Ru4Rh3 (P63/m)
functional: HSE06
electronic density of states near the Fermi level (within about 0.4 eV): 0.796 states/eV per atom

fct CoPt
functional: PBEsol+DMFT
maximum long-time d-shell magnetic moment in the paramagnetic phase: 1.228 μB
highest instantaneous on-site magnetic moment of the d electrons: 1.784 μB

ZrRuPdGa (I-4m2), neutral Ru-on-Zr antisite, 32-atom cell, from the pure elements
functional: r2SCAN+SOC
formation energy E_f: 2.6 eV

CuGa2PSe2 (I-4m2)
functional: PBEsol
G_VRH: 36.08 GPa
Hill Young's modulus EH: 93.35 GPa
elastic constant C11: 131.4 GPa
elastic constant C12: 34.68 GPa
elastic constant C13: 59.83 GPa
elastic constant C33: 107.8 GPa

As1 Sn3 Te2 (I4/mmm, No. 139), (110) face, 9.1-Å-thick slab
functional: MACE-MPA-0 (machine-learned potential)
surface energy γ: 0.2 J m⁻²

fluorite-type PtSn₂, antimony substituting for tin, site fraction 1/16
functional: rev-vdW-DF2
remark: doubtful: it includes the strain energy of another functional's geometry
substitution energy: 0.4 eV

In3GaP2As2 (P-4m2), Pb substituting for In (site 3 of 3), 1 in 12
functional: HSE06
remark: doubtful
total spin moment ms of the cell: 0.000 μB
maximum spin magnetic moment on a single atom: 0.000 μB

HfPtPd2 (Cmcm), (001) surface, 9.2 Å film
functional: HSE12s
electronic density of states near the Fermi level (within about 0.2 eV): 0.250 states/eV per atom

Hf3Ti2TaN6 (C2/m), (010) surface, 14.0 Å film
functional: PBEsol
electronic density of states near the Fermi level (within about 0.2 eV): 0.427 states/eV per atom

B2 F2 O3 Pb1 (P31m, No. 157)
functional: r2SCAN+rVV10
volume per atom: 10 Å³/atom

silver sulfite (Ag₂SO₃) (P2₁/c, No. 14), (001) face, 4.7-Å-thick slab
functional: HSE12
calculated Eg (direct): 4.661 eV
experiment: bulk Ag2SO3 (P21/c): optical gap = 3.31 eV (powder, UV-vis diffuse reflectance)

orthorhombic La2CoO4 (Cmce), neutral O vacancy (6-fold site), 28-atom cell
functional: PBEsol
electronic density of states near the Fermi level (within about 0.4 eV): 0.299 states/eV per atom
degree of spin polarisation around EF: -68.00 %
total spin moment ms of the cell: 7.996 μB
maximum spin magnetic moment on a single atom: 1.802 μB

Ca1 Hf1 La2 O6 (R3, No. 146), bismuth substituting for hafnium, site fraction 1/4
functional: HSE06
calculated largest eigenvalue gap in the neighborhood of the Fermi level: 2.894 eV
calculated occupied-unoccupied gap: 1.103 eV
total spin moment ms of the cell: 1 μB
maximum spin magnetic moment on a single atom: 0.168 μB

Ca1 Pt2 Zn1 (C2/m, No. 12), neutral interstitial hydrogen atom, cell size N_atoms = 36
functional: PBEsol
remark: doubtful: it relaxed to a cell whose proportions differ from the given one's by over 8%
electronic density of states near the Fermi level (within about 0.4 eV): 0.351 states/eV per atom

tantalum disulfide (TaS₂) (R3̄m, No. 166), fluorine substituting for sulfur (site 1 of 2), site fraction 1/16
functional: HSE06+D3(BJ)
substitution energy: -1.4 eV

Ru1 Sb2 Y1 (P4/nmm, No. 129), (100) face, 13.0-Å-thick slab
functional: SOGGA
electronic density of states near the Fermi level (within about 0.2 eV): 0.520 states/eV per atom

Ca1 Cl2 O2 Pb2 (C2/m, No. 12), atomically thin sheet, 1L nanosheet
functional: vdW-DF3-opt2
ionization potential (IP): 6.3 eV

F1 Se1 Zn1 (C2, No. 5), (100) face, 13.6-Å-thick slab
functional: r2SCAN
surface energy γ: 0.4 J m⁻²

potassium manganese fluoride (KMnF₃), (100)-cut slab, t ≈ 9 Å, outermost F atoms replaced with H
functional: LDA
net magnetic moment μ: 1.0 μB per atom

Ca2Au3InAl4 (P-4m2), neutral In interstitial, 30-atom cell, from the pure elements
functional: PBEsol
formation energy E_f: 1.3 eV

NbB2 (P63/mmc)
functional: r2SCAN
electronic density of states near the Fermi level (within about 0.4 eV): 0.114 states/eV per atom

InAl3P2As2 (P-4m2), Be substituting for Al (next to 2 As and 2 P), 1 in 12
functional: PBEsol
remark: doubtful
total spin moment ms of the cell: 0.256 μB
maximum spin magnetic moment on a single atom: 0.027 μB

Au1 Pd8 Sn6 (R3̄, No. 148), platinum substituting for palladium (12-fold site), site fraction 1/16
functional: r2SCAN+SOC
electronic density of states near the Fermi level (within about 0.4 eV): 0.377 states/eV per atom

In2 N1 Ni6 (Fm3̄m, No. 225), (111) face, 8.7-Å-thick slab
functional: HSE06
remark: doubtful: it includes the strain energy of another functional's geometry
surface energy γ: 1.4 J m⁻²